With r²SCAN, we obtain for tetragonal As2B3Sb (I-4m2, tetragonal) a calculated band gap of 1.0 eV.
With revTPSS, we obtain for NbW4RuC6 (P-6m2) a DOS within ~0.4 eV of EF of 0.323 states/eV per atom.